Calculated properties

compound & theory & insertion activation energy ΔE‡ [kJ mol⁻¹] & ΔE of reaction [kJ mol⁻¹] & S–T gap of the attacking species [kJ mol⁻¹] \\
\hline
formation of H3Si–N(NH2)–SiH3 from N(NH2) and H3Si–SiH3 by insertion & CCSD(T) at the basis limit & 12.62 & -292.65 & 66.83 \\
formation of H3C–GeH(NH2)–SiH3 from GeH(NH2) and H3C–SiH3 by insertion & CCSD(T) at the basis limit & 141.34 & -69.81 & 192.41 \\